DFT results

At the PBEsol level, a Pt_Ir center in MgIrP (P21/c) (1 in 8) shows a substitutional energy of 0.00 eV.
At the SevenNet-0 (machine-learned potential) level, a Mg_Sc center in Y2ScRh3 (P4/mmm) (1 in 4) shows a substitutional energy of 1.08 eV.
At the optPBE-vdW level, a Sb_As center (3-fold site) in Ba2SrIn2As4 (P-1) (1 in 16) (remark: doubtful: it includes the strain energy of another functional's geometry) shows a substitutional energy of 0.32 eV.
At the r²SCAN level, Br substituting for S (site 2 of 3) in AlPS3Se (P1) (1 in 18) shows a substitutional energy of 0.57 eV.
At the r²SCAN+rVV10 level, Cr substituting for Si in MgSiO3 post-perovskite (Cmcm) (1 in 12) shows a substitutional energy of 2.27 eV.
At the r²SCAN+rVV10 level, an Al_Pt center (8-fold site) in Pt2AuZn7 (P3m1) (1 in 6) shows a substitutional energy of 1.69 eV.
According to PET-OMat-S (machine-learned potential), a Hf_Ti center (site 3 of 3) in Ti3Ta2NbRu6 (Fmm2) (1 in 6) has a substitutional energy of 0.06 eV.
At the LDA level, a Te_Cl center in Na3InCl6 (R-3) (1 in 18) (remark: doubtful: it includes the strain energy of another functional's geometry) shows a substitutional energy of 3.58 eV.
According to SG4, a Ca_Sr center in strontium tin oxide (Imma) (1 in 6) has a substitutional energy of 0.08 eV.
According to r²SCAN, C substituting for O (site 1 of 2) in orthorhombic LaGaO3 (Pnma) (1 in 24) has a substitutional energy of 8.26 eV.
At the WC level, Co substituting for Ni (9-fold site) in a sheet of TaNi2Te3 (1 in 12) (remark: doubtful: it includes the strain energy of another functional's geometry) shows a substitutional energy of 0.36 eV.
According to MACE-MPA-0 (machine-learned potential), a Ti_Zr center in HfZr2NbN4 (P4/mmm) (1 in 8) has a substitutional energy of 0.10 eV.
At the HSE06 level, a Hf_Ti center (site 2 of 2) in Ti2MoAl5 (P4/mmm) (1 in 8) shows a substitutional energy of 0.46 eV.
At the PBEsol level, a Ni_Rh center in Ca2Rh3Pt (R-3m) (1 in 12) shows a substitutional energy of 0.06 eV.
At the r²SCAN level, S substituting for Br in Cs2TaBrI5 (I4mm) (1 in 4) shows a substitutional energy of -0.14 eV.
At the LDA level, Cl substituting for F (next to 1 Sn) in Rb2PbSnF6 (R3) (1 in 24) (remark: doubtful: it includes the strain energy of another functional's geometry) shows a substitutional energy of 1.91 eV.